Simulation summary

PBE+D3(BJ) run on lead zinc selenide PbZnSe2 (R3m, #160), two-dimensional crystal, layer count 2 finished: electron affinity = 4.70 eV
PBEsol run on C1 O8 Si3 (P-4, #81) finished: a = 4.571 angstrom, lattice constant c = 7.012 angstrom, mass per unit volume = 2.541 g/cm3, avg. NN distance r_NN = 1.525 angstrom, average nearest-neighbor distance around C (CN = 4) = 1.396 angstrom
PBE run on aluminium arsenide, neutral aluminum on the arsenic site (AlAs), 54-atom cell, As-rich growth conditions (remark: doubtful) finished: ΔE_f = 4.48 eV
PET-OMat-S (machine-learned potential) run on PbSi2Ge3 (P3m1), (11-20) surface, 6.2 Å film finished: surface formation energy = 0.57 J/m²
r2SCAN+D3(BJ) run on ordered GaSe0.5S0.5 (Cm, #8), two-dimensional crystal, layer count 2 (remark: doubtful) finished: electron affinity = 3.58 eV
PBE run on lanthanum yttrium tantalum oxide LaYTa2O8 (C2, #5) finished: E_f = -3.28 eV per atom
LDA run on Ge2 O8 Si1 Sn1 (C2/m, #12), aluminum-for-tin substitution (AlSn), site fraction 1/4 (remark: doubtful: it includes the strain energy of another functional's geometry) finished: energy of substitution = -3.13 eV
PET-MAD-S 1.6 (machine-learned potential) run on C4 Mo1 Si3 (P3m1, #156), neutral vacant carbon site (VC) (site 3 of 4), 32-atom supercell, referenced to the pure elements finished: ΔE_f = 0.75 eV
AM05 run on titanium chromium molybdenum nitride Ti3Cr2MoN6 (P-6, #174) finished: maximum local spin moment = 0.105 Bohr magnetons
PBEsol run on gallia (R3m, #160) finished: highest Γ-point phonon frequency of the simulation cell = 743.9 cm-1
PBEsol run on Se1 Te1 (C2, #5), (100) surface, d_slab = 5.6 Å finished: WF = 5.46 eV
LDA run on FeS, Au substituting for Fe in a sheet, 5.56% Au finished: density of states within about 0.4 eV of the Fermi energy = 0.500 states/eV per atom
PBEsol run on Pd3Pt5 intermetallic (I4/mmm, #139) (remark: doubtful) finished: mixing energy relative to Pt and Pd in the Fm-3m structure = -30.55 meV/atom
PBE run on ScAlN2, (11-20) film, about 9 Å thick ({110} on the underlying cubic axes) finished: computed E_g^dir = 1.369 eV
optB88-vdW run on calcium copper phosphide CaCuP (P63/mmc, #194), (11-20) surface, d_slab = 8.0 Å finished: valence band maximum below the vacuum level = 3.60 eV
PBEsol run on hafnium molybdenum nitride HfMoN2 (P3m1, #156), neutral vacant hafnium site (VHf), 36-atom supercell, referenced to the pure elements finished: ΔE_f = 0.36 eV
HSE06 run on HfTiO4 (I41md) finished: computed E_g^dir = 4.160 eV
HSE06 run on BiSbSeTe2, neutral Sb vacancy in a sheet, 20-atom cell (remark: doubtful: the cell, or its vacuum, may be too small for this result) finished: computed largest energy gap near the Fermi level = 0.948 eV, maximum local spin moment = 0.058 Bohr magnetons
r2SCAN run on PtAu intermetallic (R-3m, #166), (10-10) surface, d_slab = 4.9 Å finished: WF = 5.73 eV
PBEsol run on 1T-titanium(IV) selenide, two-dimensional crystal, layer count 2 finished: WF = 5.41 eV
LDA run on beta-aluminum trifluoride, lead-for-aluminum substitution (PbAl) (site 1 of 2), site fraction 1/6 finished: net spin magnetisation per cell = 0.978 Bohr magnetons, maximum local spin moment = 0.330 Bohr magnetons
HSE06@PBE run on corundum-type In2O3 (R-3c) finished: computed bandgap = 2.40 eV; vs measured: band gap 3.0 eV (corundum type, approximate)
PBE run on IrMoO5 (Amm2), (010) surface, 3.9 Å film finished: avg. NN distance r_NN = 1.865 angstrom, slab thickness d between the centres of the outermost atoms = 3.286 angstrom, minimum distance between any two atoms = 1.791 angstrom
PET-MAD-S 1.6 (machine-learned potential) run on Mg2 N4 Si1 Sn1 (I-4, #82) finished: elastic stiffness constant C44 = 135.6 GPa